Simulation summary

LaMgAg2Al [I-4m2] by r²SCAN → number of electrons in occupied 5d states per La atom 2.2, centre of gravity of the occupied La 5d states with respect to the Fermi energy -1.82 eV, number of electrons in occupied 4f states per La atom 0.1, centre of gravity of the occupied La 4f states with respect to the Fermi energy -1.39 eV, number of electrons in occupied 4d states per Ag atom 9.8, centre of gravity of the occupied Ag 4d states with respect to the Fermi energy -5.35 eV